| compound | symmetry | functional | result |
|---|---|---|---|
| hafnium orthosilicate (HfSiO4) | I41/amd | r2SCAN | temperature coefficient of the valence band edge at 300 K (fixed lattice) 0.33 meV/K; shift of the valence band top due to zero-point vibrations in a fixed cell 293 meV; VBM renormalization at 300 K without thermal expansion 343 meV |
| La3CuSiSe7 | P63 | r2SCAN | CBM shift per unit temperature at 300 K excluding lattice expansion -0.16 meV/K; zero-point renormalization of the conduction band minimum at fixed lattice parameters -41 meV; electron–phonon renormalisation of the conduction band minimum at 300 K with fixed lattice parameters -75 meV |